First-principles data

Within r²SCAN+U, Li4FeNbTe2O12 in P1 is found to have an energy above hull of 13 meV/atom, a density of 5.10 g/cm³ and a formation energy with spin-orbit coupling of -1.966 eV/atom.

Within r²SCAN, CuAu<sub>3</sub>Zn<sub>4</sub> in R-3m, no. 166 is found to have a nearest neighbours (Au–Zn) of 2.59 Å and a nearest neighbours (Cu–Zn) of 2.65 Å.